DFT-PBEsol gives a neutral silicon monovacancy (V_Si) (site 2 of 2) in NpSi3 (#123) (32-atom simulation cell, Np-rich chemical potentials) a formation energy of 1.59 eV.
MS0 gives a neutral platinum monovacancy (V_Pt) (site 3 of 3) in PdPt3Ge2 (#26) (24-atom supercell, referenced to the pure elements) (remark: doubtful: it includes the strain energy of another functional's geometry) a formation energy of 0.33 eV.